First-principles data

formula & space group & case & method & remark & result \\
\hline
VNi2Al3 & P4/mmm & (110) surface, 7.8 Å film & WC & doubtful: it includes the strain energy of another functional's geometry & surface energy 2.06 J/m² \\
Sr2Rh3Pt & No. 166 & neutral Rh vacancy, 24-atom cell, from the pure elements & HSE & doubtful: it includes the strain energy of another functional's geometry & defect formation energy 1.27 eV \\
ScNi2Al2 & No. 129 & - & r²SCAN+rVV10 & - & volume 14.9 Å³ per atom \\
LiLuSTe & No. 156 & - & GGA-PBEsol & - & lowest optical phonon at the zone centre (negative if imaginary) 86.81 cm⁻¹ \\
Ca3CoIn3Sn2 & No. 189 & neutral Sn-on-Ca antisite, 27-atom cell & GGA-PBEsol & - & density of states within about 0.4 eV of the Fermi level 0.406 states/eV per atom \\
Sr2AgZn & No. 38 & (0 1 0) facet, 9.1 Å film & GGA-PBEsol & - & work function 2.95 eV \\
BaGdO3 & No. 167 & (10-10) facet, 7.1 Å film & r²SCAN & - & largest spin moment on one atom 6.878 μB \\
MoNi9Ga2 & No. 123 & neutral Ni vacancy (site 1 of 4), 48-atom cell & r²SCAN & - & density of states within about 0.4 eV of the Fermi level 0.703 states/eV per atom \\
LaPdGe2Si & I4mm & (100) surface, 6.7 Å film & rev-vdW-DF2 & - & density of states within about 0.2 eV of the Fermi level 0.613 states/eV per atom \\
MgV2O5 & No. 63 & - & GGA-PBEsol & doubtful & hole mass (harmonic mean over directions) 4.799 m_e \\
Ba2AuInO4 & No. 123 & Co on the Au site, 1 in 4 & HLE17 & - & net spin moment of the cell 2 μB; largest spin moment on one atom 1.876 μB \\
ScV2AlO6 & No. 146 & Ge on the Al site, 1 in 4 & HSE & - & density of states within about 0.4 eV of the Fermi level 0.005 states/eV per atom; net spin moment of the cell 17 μB; largest spin moment on one atom 2.244 μB \\
VW8 & No. 139 & - & r²SCAN & - & calculated band gap 0.00 eV \\
MoVSe4 & P-3m1 & Ga substituting for V, 1 in 6 & PBEsol+DMFT & - & largest lasting moment of a d shell in the paramagnet 0.693 μB; largest instantaneous moment of a d shell 1.907 μB \\
WAs2 & No. 12 & - & AM05 & - & density of states within about 0.4 eV of the Fermi level 0.407 states/eV per atom \\
KBiSSe & No. 160 & (11-20) facet, 10.4 Å film & WC & doubtful: it includes the strain energy of another functional's geometry & surface energy 0.54 J/m² \\